BiSb3Se4Te2 (Cm); PBEsol+D3(BJ); harmonic mean of the directional hole effective masses 0.438 m_e
Mo2 Se3 Te1 (C2/m, No. 12); DFT (r2SCAN); harmonic mean of the directional hole effective masses 1.249 m_e
Ag2 Ga2 S1 Se3 (C2, No. 5); DFT (LDA); harmonic mean of the directional hole effective masses 0.138 m_e
ZrSnTe4 (Cmc21); r2SCAN+D3(BJ); harmonic mean of the directional hole effective masses 0.421 m_e
CsCuCdSe2 (Cmme); DFT (r2SCAN); harmonic mean of the directional hole effective masses 1.227 m_e; shear modulus (VRH average) 9.27 GPa; Young's modulus E in the Hill approximation 24.15 GPa; νH 0.302; longitudinal acoustic velocity (polycrystalline average) 2.518 km/s; transverse elastic wave velocity in the polycrystal 1.341 km/s
Hf3 S2 Se2 Te2 (C2, No. 5), two-dimensional structure, 2 layers thick; mBEEF; harmonic mean of the directional hole effective masses 0.214 m_e
Au1 In1 Te2 (P2₁, No. 4); DFT (r2SCAN); harmonic mean of the directional hole effective masses 0.405 m_e
Al1 P1 Se3 (R3, No. 146), two-dimensional structure, 2 layers thick; vdW-DF3-opt2; harmonic mean of the directional hole effective masses 0.361 m_e
As2 B4 P1 Sb1 (Cm, No. 8); DFT (r2SCAN); harmonic mean of the directional hole effective masses 0.236 m_e
LiSrMgSiN3 (C2/m); DFT-PBEsol; harmonic mean of the directional hole effective masses 1.733 m_e; shear modulus (VRH average) 70.24 GPa; Young's modulus E in the Hill approximation 171.9 GPa; Γ-point frequency of the computational cell's topmost phonon branch 894.9 cm-1; νH 0.224; longitudinal acoustic velocity (polycrystalline average) 7.357 km/s
Cd3 Mg1 Se1 Te3 (R3m, No. 160); DFT (r2SCAN); harmonic mean of the directional hole effective masses 0.285 m_e; shear modulus (VRH average) 14.30 GPa; Young's modulus E in the Hill approximation 38.55 GPa; formation energy referenced to the P-43m phases of MgCd₃Te₄ and MgCd₃Se₄ 10.97 meV per atom; νH 0.348; longitudinal acoustic velocity (polycrystalline average) 3.445 km/s
Au2 Ge1 Hg1 S4 (Pmn2₁, No. 31); DFT (r2SCAN) (remark: doubtful); harmonic mean of the directional hole effective masses 0.803 m_e
Cl2 Fr5 I3 (C2/m, No. 12); DFT-PBEsol (remark: doubtful); harmonic mean of the directional hole effective masses 1.504 m_e
Al1 Ga1 S3 (Cc, No. 9); vdW-DF2; harmonic mean of the directional hole effective masses 0.805 m_e; formation energy referenced to the I41md phases of Ga₂S₃ and Al₂S₃ 2.331 meV per atom
Ag1 Cu2 Li3 P2 S8 (C2, No. 5); DFT (r2SCAN); harmonic mean of the directional hole effective masses 0.957 m_e; formation energy referenced to the Aem2 phases of Ag₂CuPS₄ and Li₂CuPS₄ 1.933 meV per atom
Rb2AsOF5 (I4mm); OFR2 (remark: doubtful); harmonic mean of the directional hole effective masses 3.520 m_e